V3Ti3C4Si2 in P3m1, No. 156 by PBEsol => lowest zone-center optical phonon frequency (negative if imaginary) 97.12 1/cm, 300 K lattice-scattering resistivity in the basal plane 14.26 uOhm cm, phonon-limited resistivity along the c axis at room temperature 58.04 uOhm cm, electron-phonon mass enhancement parameter λ 0.280, mean free path l_e of conduction electrons at room temperature 11.30 nm
SnCs2Cl5Br in I4mm, No. 107 by r2SCAN => lowest zone-center optical phonon frequency (negative if imaginary) 44.06 1/cm, relative permittivity ε_r (electronic contribution, averaged over directions) 2.802, long-wavelength index of refraction (isotropic average) 1.674